TiSiO4 in Cmmm, No. 65 was studied in PBEsol, where its directional harmonic mean hole mass ⟨1/mh*⟩⁻¹ equals 1.760 m_0, its arithmetic mean of the Voigt and Reuss shear moduli equals 149.8 GPa, its Young's modulus (Voigt–Reuss–Hill average) equals 376.1 GPa, its ν_VRH equals 0.255 and its aggregate compressional wave velocity VP equals 10.35 km s⁻¹. Hf2NbS5Te in Cm, No. 8 (ε_[100] = -1.5%, uniaxial) was studied in rev-vdW-DF2, where its volume equals 22 Å^3/atom.